Computed values

Formula	Symmetry	System	Theory	Density of states within about 0.2 eV of the Fermi level [states/eV per atom]
(110)-oriented Ta₂Ni₃ surface	P4/nmm	film thickness 8.9 Å	DFT (PBEsol)	0.624